DFT results

[PBE+U] Sr₃Cr₂InO₈ (Pmm2, no. 25): calculated gap between filled and empty bands at the mesh's k-points, which can be wider than the band gap (0 if under 0.1 eV) = 0.00 eV
[PBE] ErMnSi₂ (Immm, no. 71) (remark: 4f levels left out): calculated gap between filled and empty bands at the mesh's k-points, which can be wider than the band gap (0 if under 0.1 eV) = 0.00 eV
[PBE] Dy₂Fe₁₁Co₆C₃ (R-3m, no. 166) (remark: 4f levels left out): calculated gap between filled and empty bands at the mesh's k-points, which can be wider than the band gap (0 if under 0.1 eV) = 0.00 eV
[r2SCAN] Cu4MnF7 (F-43m): calculated gap between filled and empty bands at the mesh's k-points, which can be wider than the band gap (0 if under 0.1 eV) = 0.00 eV